Simulation summary

When an Al atom (bonded to 3 O at 1.85 to 1.90 Å and 1 Ta at 2.71 Å; 2.4 Å into the amorphous Al2O3 from the electrode's outer plane) in a stack of metal-insulator-metal stack (amorphous Al2O3, TaN(001) electrodes) is calculated with PBEsol ΔSCF on r²SCAN geometries (remark: atoms' shifts narrowly missed their lab check; one small model of the interface; the stack has a lower, rebuilt form; the shift's zero is unsure by a few tenths of an eV; the frozen core made Al's shifts 12% off in test molecules), the core-level shift (CLS) of Al 2p from its mean binding energy in amorphous Al2O3 between 3 and 5.5 Å from the metal is -1.18 eV, the initial-state contribution to the Al 2p core-level shift relative to the mean line in the amorphous Al2O3 at 3 to 5.5 Å from the metal is -0.49 eV and the final-state contribution to the Al 2p core-level shift relative to the mean line in amorphous Al2O3 3 to 5.5 Å from the metal is -0.69 eV.